## Zr at the Σ5 (210)[001] symmetric tilt grain boundary in fcc Rh, substituting for Rh 2.8 Å from the boundary plane, one solute atom per 0.81 nm²
DFT-r2SCAN results
remark: this method missed its lab check
E_seg vs. substitutional solute in bulk Rh (E_seg < 0: segregation favored): -0.21 eV

## SiO2(101) (α-cristobalite) with a surface F density of 4.9 nm⁻², one impact of a neutral 50 eV Ar atom, 0° off-normal, 0 K slab, initial line of flight 0.67 Å from F (0.9 Å above z = 0) and 1.21 Å from Si (0.6 Å below), depth z positive into the slab from the outermost host atom
r2SCAN molecular dynamics results
remark: one trajectory, not a mean
projectile kinetic energy at 0.8 fs: 50.00 eV
projectile kinetic energy at 5 fs: 49.85 eV
projectile kinetic energy at 9.2 fs: 48.18 eV
projectile kinetic energy at 13.4 fs: 38.03 eV
projectile kinetic energy at 16.1 fs: 27.37 eV
projectile kinetic energy at 19.2 fs: 20.39 eV

## Ge(100)-2×1 saturated with one SH and one H per dimer (SH groups aligned on one side of the row), band of the bend of SH bonded to Ge (2 modes per cell) at the reacting site before the step S-H* + MoO2Cl2 → S-MoO2Cl* + HCl, cell covering 1.3 square nanometres
DFT-PBEsol results
intensity-weighted average harmonic wavenumber: 707 cm-1

## clean GaAs(110), etch step (*As)2(*AsBr)GaBr → the surface without it + GaBr(g) (GaBr leaving; once the site has reacted with 1 Br2), computational cell spanning 1.35 nm² in the surface plane
RPBE//r2SCAN+rVV10 results
remark: not checked against measurements
reaction energy ΔE with the products at infinite separation: 1.30 eV
energy required to desorb the volatile reaction product: 0.46 eV